PET-OMAD-S (machine-learned potential) predicts that C3 N6 Sc2 (C2/m) has a Hill shear modulus of 56.84 GPa, a Young's modulus (Voigt–Reuss–Hill average) of 147.2 GPa, a highest Γ-point phonon frequency of the simulation cell of 2093 cm^-1, a Poisson's ratio (Voigt–Reuss–Hill average) of 0.295, a longitudinal sound speed in the polycrystalline material of 8.145 km/s and a transverse sound velocity vt of the polycrystalline aggregate of 4.391 km/s.
As measured, PbS (Fm-3m) has a shear modulus of 32.6 GPa (galena), a Young's modulus of 70.4 GPa (ultrasonic pulse echo), a C11 of 127 GPa (rock salt, 300 K), a C12 of 29.8 GPa (galena, single crystal, 298 K), a C44 of 24.8 GPa (galena, single crystal, 298 K) and a Poisson's ratio of 0.27 (polycrystal). GAM predicts that galena (PbS) has a Hill shear modulus of 27.99 GPa, a Young's modulus (Voigt–Reuss–Hill average) of 69.87 GPa, an elastic tensor component C11 of 100.0 GPa, an elastic tensor component C12 of 19.36 GPa, an elastic tensor component C44 of 21.84 GPa and a Poisson's ratio (Voigt–Reuss–Hill average) of 0.248.
SevenNet-l3i5 (machine-learned potential) predicts that C1 Hf1 Si1 Zr1 (Pm) has a Hill shear modulus of 86.90 GPa, a Young's modulus (Voigt–Reuss–Hill average) of 219.6 GPa, a highest Γ-point phonon frequency of the simulation cell of 547.1 cm^-1, a Poisson's ratio (Voigt–Reuss–Hill average) of 0.264, a longitudinal sound speed in the polycrystalline material of 5.686 km/s and a transverse sound velocity vt of the polycrystalline aggregate of 3.221 km/s.
EAM (force field) predicts that Zr2Ta2FeCo (P422) (2 + 2 superlattice) (remark: doubtful: it relaxed to a cell whose proportions differ from the given one's by over 8%) has a Hill shear modulus of 49.39 GPa, a Young's modulus (Voigt–Reuss–Hill average) of 133.4 GPa, a Poisson's ratio (Voigt–Reuss–Hill average) of 0.351, a longitudinal sound speed in the polycrystalline material of 4.450 km/s, a transverse sound velocity vt of the polycrystalline aggregate of 2.132 km/s and a Debye temperature (elastic) of 278.8 K.